First-principles data

compound  space group  case  method  remark  result
HfZrO$_4$  Pc, monoclinic  aluminum atom occupying a hafnium lattice site paired with a carbon atom occupying an oxygen lattice site, spin-1/2 center of approximate C1 symmetry in the 0 charge state, on the O site bonded to 2 Hf and 1 Zr (mean bond length 2.11 Å), polar o-phase, Hf and Zr ordered on alternate (001) planes  r2SCAN on HSE06 geometries  -  total net spin on aluminum atoms 0.01 electrons; total net spin on carbon atoms 0.75 electrons; total net spin on hafnium atoms 0.02 electrons; total net spin on oxygen atoms 0.21 electrons; total net spin on zirconium atoms 0.02 electrons
wurtzite AlN  -  hafnium atom occupying an aluminum lattice site, defect charge -1, total spin 1, approximate point group Cs  PBEsol on HSE06 geometries  the ground state is unsure  total net spin on aluminum atoms 0.73 electrons; total net spin on hafnium atoms 0.61 electrons; total net spin on nitrogen atoms 0.66 electrons
HfO2  Pca21  Al on Hf's site next to Y on Hf's site, charge -1, spin 1/2, about C1 symmetry  DD-PBE0 on HSE06 geometries  this charge is never the stable one; the electron may be partly the host's own  total net spin on aluminum atoms -0.01 electrons; total net spin on hafnium atoms -0.01 electrons; total net spin on oxygen atoms 1.02 electrons; total net spin on yttrium atoms 0.00 electrons
sapphire (Al$_2$O$_3$)  -  manganese atom occupying an aluminum lattice site, q = +1, S = 3/2, approximately C3 symmetry  DFT-HSE06  -  total net spin on aluminum atoms 0.03 electrons; total net spin on manganese atoms 2.94 electrons; total net spin on oxygen atoms 0.03 electrons
InGaZnO4  P2/m  Al on Zn's site next to Li on Zn's site, Ga and Zn ordered in rows, charge +1, spin 1/2, about C1 symmetry  PBEsol on HSE06 geometries  -  total net spin on aluminum atoms 0.00 electrons; total net spin on gallium atoms -0.01 electrons; total net spin on indium atoms 0.00 electrons; total net spin on lithium atoms 0.00 electrons; total net spin on oxygen atoms 0.97 electrons; total net spin on zinc atoms 0.05 electrons